With PET-OMat-S (machine-learned potential), we obtain for AlGaBN3 (space group #6) an energy of mixing ΔE_mix (reference states: AlB2N3 and AlGa2N3, both in space group P3m1) of 99.84 meV atom⁻¹.